r2SCAN predicts that cubic lanthanum hexaboride (LaB6) (Pm-3m, #221) (under 6 GPa) has a lowest optical phonon frequency at Γ (imaginary shown as negative) of 204.5 cm⁻¹. PBEsol predicts that L12 GaNi3 has a lowest optical phonon frequency at Γ (imaginary shown as negative) of 163.2 cm⁻¹. MACE-MPA-0 (machine-learned potential) predicts that HfMoCN (P3m1) has a lowest optical phonon frequency at Γ (imaginary shown as negative) of 115.0 cm⁻¹. PBEsol gives tetragonal ordered Mg0.5Zn0.5O (I-42d, #122) ((100) biaxial strain, ε = -0.5%) a lowest optical phonon frequency at Γ (imaginary shown as negative) of 148.7 cm⁻¹, a direction-averaged optical dielectric constant of 3.760 and an isotropically averaged refractive index n(λ → ∞) of 1.939. PBE predicts that cubic tungsten(VI) oxide (uniaxial strain ∥ [111]: -1.5%) has a lowest optical phonon frequency at Γ (imaginary shown as negative) of -296.6 cm⁻¹. PBEsol predicts that a sheet of MoSe2 has a lowest optical phonon frequency at Γ (imaginary shown as negative) of 168.1 cm⁻¹. PBE gives YSc3GaN5 (R3m) a lowest optical phonon frequency at Γ (imaginary shown as negative) of 79.27 cm⁻¹. GFN1-xTB (tight binding) gives rhombohedral AsB6N5 (R32, #155) a lowest optical phonon frequency at Γ (imaginary shown as negative) of -200.3 cm⁻¹. r2SCAN gives theta-CuGa2 ((001) biaxial strain, ε = +1.5%) a lowest optical phonon frequency at Γ (imaginary shown as negative) of 75.66 cm⁻¹. PBEsol predicts that trigonal ordered CdSe0.75Te0.25 (P3m1, #156) (uniaxial strain ∥ [0001]: +1.5%) has a lowest optical phonon frequency at Γ (imaginary shown as negative) of 24.73 cm⁻¹. PBEsol gives CdHgS2 (P3m1) (+1% uniaxial strain along [0001]) a lowest optical phonon frequency at Γ (imaginary shown as negative) of 33.26 cm⁻¹. MEAM (force field) gives orthorhombic Co2MnNi (Pmma, #51) a lowest optical phonon frequency at Γ (imaginary shown as negative) of 137.9 cm⁻¹. MACE-MPA-0 (machine-learned potential) predicts that Ba2TiNbO6 (P4/mmm) has a lowest optical phonon frequency at Γ (imaginary shown as negative) of -98.53 cm⁻¹. MACE-MPA-0 (machine-learned potential) predicts that rhombohedral sodium hydrogen difluoride (NaHF2) (R-3m, #166) (-3.6% axial strain along [0001] at fixed cross-section) has a lowest optical phonon frequency at Γ (imaginary shown as negative) of 159.5 cm⁻¹. SevenNet-0 (machine-learned potential) predicts that orthorhombic ordered Mg0.5Zn0.5Zr2O5 (Amm2, #38) has a lowest optical phonon frequency at Γ (imaginary shown as negative) of 65.52 cm⁻¹. rigid-ion Morse (force field) gives SnGeO4 (Cmmm) (-2% biaxial strain in the (001) plane) a lowest optical phonon frequency at Γ (imaginary shown as negative) of 162.2 cm⁻¹.